Calculated properties

Sc4NiTe (Pnma) was studied in r2SCAN, where its V/N equals 21 A^3/atom.